Within EOM-CCSD, MgO (magnesium oxide) is found to have a mean energy of the F centre's absorption band by EOM-CCSD of 5.72 eV, a photon energy of the lowest part of the F centre's band by EOM-CCSD of 5.72 eV and a splitting of the F centre's band by EOM-CCSD of 0.00 eV.